{"compound": "NaFeW2O8", "space_group": "P2/c, #13", "method": "r2SCAN+U", "electron DOS mass m_de [m0]": 17, "effective density of states in the conduction band at 300 K [cm^-3]": 1.8e+21, "energy separation to the next conduction band of the same spin [eV]": 0.04, "effective mass of holes [m0]": 5.4, "hole density-of-states effective mass [m0]": 5.4, "effective DOS N_v (T = 300 K) [cm^-3]": 3.1e+20}
{"compound": "Pd3In8Ga", "space_group": "Pm-3m, #221", "method": "r²SCAN", "perceptual lightness L*": 88, "color coordinate a*": 0.00, "b* value": -2, "chroma in the CIE L*a*b* colour space": 2}
{"compound": "Rb4K2In2O5", "space_group": "C2/m, #12", "method": "r²SCAN", "conduction-band effective mass normal to the (001) plane [m0]": 0.23, "effective mass of electrons along the crystallographic a axis [m0]": 1.4, "m_e* along b [m0]": 2.5}
{"compound": "AgScGeS3", "space_group": "Pnma, #62", "method": "r²SCAN", "EFG V_zz (Ag) [×10²¹ V/m²]": -14.4, "EFG asymmetry parameter η at the Ag site": 0.17, "EFG V_zz (Sc) [×10²¹ V/m²]": -3.12, "EFG asymmetry parameter η at the Sc site": 0.80, "Sc quadrupolar coupling magnitude [MHz]": 16.6, "highest-frequency Sc NQR line [MHz]": 3.32}
{"compound": "C4H6Cl2N2OV", "space_group": "P-1, #2", "method": "r2SCAN+rVV10", "total magnetic moment per atom [Bohr magnetons per atom]": 0.06}
{"compound": "Ra3HfSn2O9", "space_group": "P-3m1", "method": "r²SCAN", "NN Sn–O separation [Å]": 2.09, "NN Hf–O separation [Å]": 2.10, "NN Ra–O separation [Å]": 2.95}
{"compound": "Sr3GaRhO6", "space_group": "R-3c", "method": "r²SCAN", "hull distance [meV per atom]": 0.0, "cohesive energy [eV atom⁻¹]": 5.20, "mass density [g/cm^3]": 6.06}
{"compound": "CoGaAlO4", "space_group": "P41, #76", "method": "r2SCAN+U", "shear modulus G [GPa]": 102, "Young's modulus E [GPa]": 264, "negative ratio of transverse to axial strain": 0.29, "mass density [g/cm^3]": 5.32, "bulk modulus −V(∂P/∂V) [GPa]": 214, "universal elastic anisotropy index": 0.39}
{"compound": "Pd6AuIn8", "space_group": "R-3, #148", "method": "r²SCAN", "shear modulus G [GPa]": 35.7, "Young's modulus E [GPa]": 96.4, "negative ratio of transverse to axial strain": 0.35, "mass density [g/cm^3]": 9.80, "bulk modulus −V(∂P/∂V) [GPa]": 108, "universal elastic anisotropy index": 0.51}
{"compound": "Ni5PdBr12", "space_group": "C2/m", "method": "r2SCAN+U+rVV10", "average volume per atom [A^3/atom]": 24.0}
{"compound": "Sc6PdAg5", "space_group": "Cmmm, #65", "method": "r²SCAN", "spectral extent of optical hyperbolicity [eV]": 0.00, "mean imaginary part of the interband dielectric function from 800 to 2500 nm": 15}
{"compound": "Li2ZnGeS4", "space_group": "Pna21", "method": "r2SCAN shifted to the HSE06 gap", "refractive index n along [100] at λ = 589 nm": 2.24, "n (E ∥ b, λ = 589 nm)": 2.21, "refractive index n in the crystallographic c direction at λ = 589 nm": 2.24}
{"compound": "Y2NiGa3", "space_group": "Cm, #8", "method": "r²SCAN", "interband imaginary permittivity ε″ at 0.5 eV": 43, "interband imaginary permittivity ε″ at 0.75 eV": 43, "interband imaginary permittivity ε″ at 1 eV": 28, "interband imaginary permittivity ε″ at 1.25 eV": 26, "interband imaginary permittivity ε″ at 1.5 eV": 23, "interband imaginary permittivity ε″ at 2 eV": 18}
{"compound": "AgIn2SbTe2", "space_group": "I-4m2, #119", "method": "r2SCAN+rVV10", "K/μ": 2.83, "longitudinal wave velocity [km/s]": 3.36, "S-wave velocity V_S [km/s]": 1.65, "v_m [km/s]": 1.85, "Debye temperature (Θ_D) [K]": 170, "κ_L,min [W/m-K]": 0.35}
{"compound": "Sc2InS4", "space_group": "Fd-3m, #227", "method": "r²SCAN", "ω_p [eV]": 2.46, "square root of the mean-square Fermi velocity [×10⁵ m/s]": 3.43, "bulk resistivity × electron mean free path [×10⁻¹⁶ Ω m²]": 29.7}
{"compound": "AgTi2(PO4)3", "space_group": "R-3c", "method": "r²SCAN", "electron DOS mass m_de [m0]": 16, "effective density of states in the conduction band at 300 K [cm^-3]": 1.7e+21, "CB1–CB2 separation [eV]": 0.00, "effective mass of holes [m0]": 3.8, "hole density-of-states effective mass [m0]": 6.6, "effective DOS N_v (T = 300 K) [cm^-3]": 4.3e+20}
{"compound": "ordered MgHf0.5Zr0.5", "space_group": "P4mm, #99", "method": "r²SCAN", "elastic modulus c11 [GPa]": 153, "elastic modulus c12 [GPa]": 3.3, "elastic modulus c13 [GPa]": 37.0, "elastic modulus c33 [GPa]": 90.0, "elastic modulus c44 [GPa]": 55.1, "elastic modulus c66 [GPa]": 6.6}
{"compound": "KBaAsS4", "space_group": "P21/m, #11", "method": "r2SCAN+rVV10", "mean K Bader volume [Å³]": 22.2, "mean Ba Bader volume [Å³]": 26.3, "mean As Bader volume [Å³]": 13.9, "mean S Bader volume [Å³]": 33.4}
{"compound": "Na2AuNpO6", "space_group": "C2/m, #12", "method": "r²SCAN", "NN Np–O separation [Å]": 1.83, "NN Au–O separation [Å]": 1.98, "NN Na–O separation [Å]": 2.28}
{"compound": "RaHf(PO4)2", "space_group": "C2/m, #12", "method": "r2SCAN shifted to the HSE06 gap", "n_∞": 1.66, "clamped-ion dielectric permittivity ε(∞)": 2.76, "RI at 589 nm": 1.68, "long-wavelength birefringence": 0.032, "birefringence (λ = 589 nm)": 0.034, "Abbe number": 63}
{"compound": "Y4Pd3Si", "space_group": "Pmm2, #25", "method": "r²SCAN", "spectral extent of optical hyperbolicity [eV]": 0.00, "mean imaginary part of the interband dielectric function from 800 to 2500 nm": 33}
{"compound": "Cs3NaBe2H8", "space_group": "P-3m1", "method": "r²SCAN", "average QTAIM charge of Cs [e]": 0.80, "average QTAIM charge of Na [e]": 0.85, "average QTAIM charge of Be [e]": 1.62, "average QTAIM charge of H [e]": -0.81}
{"compound": "InVCl4", "space_group": "C2/c, #15", "method": "r2SCAN+U+rVV10", "hole effective mass along a [m0]": 0.39, "hole effective mass m_h* normal to the (001) plane [m0]": 5.3, "m_h* (∥ b) [m0]": 5.7}
{"compound": "K2NaCdI6", "space_group": "P1, #1", "method": "r2SCAN+rVV10", "average volume per atom [A^3/atom]": 39.5}